First-principles data

r²SCAN gives Si substituting for Al in Ti3Ir2NiAl3 in P-62m (1 in 9) a lattice parameter along the a axis of 7.090 Å, a lattice parameter c of 3.019 Å, an avg. dopant–NN distance (2 neighbors) of 2.312 Å and a per-atom volume change ΔV/V0 of -0.709 %. r²SCAN gives LaBiIn₂O₆ in Pmn2₁ a formation enthalpy of -2.2 eV atom⁻¹. rev-vdW-DF2 gives the BaGa₅(112̄0) surface in P6/mmm (t_film = 9.1 Å) (remark: doubtful) a density of states within about 0.2 eV of the Fermi energy of 0.489 states/eV per atom. HSE06+D3(BJ) predicts that a sheet of Hf2SiAsTe2 in P-4m2 (2 layers) has a density of states within about 0.2 eV of the Fermi energy of 0.183 states/eV per atom. mBJ predicts that neutral V_Ge in AgBGeO₄ in I4̄ (28-atom supercell) has a net μ_spin per cell of 4 μB and a largest single-site spin moment (m_max) of 0.475 μB. r²SCAN predicts that the CoPt(001) surface in P4/nmm (t_film = 7.2 Å) has a density of states within about 0.2 eV of the Fermi energy of 1.055 states/eV per atom, a degree of spin polarisation around EF of -68.62 % and a largest single-site spin moment (m_max) of 2.092 μB. HSE predicts that Al substituting for Co in ScCo2ZnGe2 in P-3m1 (1 in 12) has a density of states within about 0.4 eV of the Fermi energy of 0.435 states/eV per atom. GGA-PBEsol predicts that N_C in Ti₄In₂CO in P3̄m1 (substituted fraction x = 1/4) has a density of states within about 0.4 eV of the Fermi energy of 0.574 states/eV per atom. r2SCAN+D3(BJ) predicts that neutral V_O in Ca₄PtBiO in I4mm (35-atom simulation cell, with respect to the elemental phases) (remark: doubtful: it includes the strain energy of another functional's geometry) has a defect formation enthalpy ΔHf of 6.4 eV. PET-OMat-S (machine-learned potential) gives neutral Zr_Al in Zr₆RhAl₂ in P6̄2m (27-atom simulation cell, with respect to the elemental phases) a defect formation enthalpy ΔHf of 0.9 eV. GGA-PBEsol predicts that Y substituting for Zr in HfZrNi2Ge4 in P4mm (1 in 4) has a density of states within about 0.4 eV of the Fermi energy of 0.605 states/eV per atom. vdW-DF2 predicts that neutral V_Sb (site 1 of 2) in In₇As₅Sb₂ in Cm (42-atom supercell) has a calculated HOMO-LUMO energy gap ΔEHL of 0.000 eV.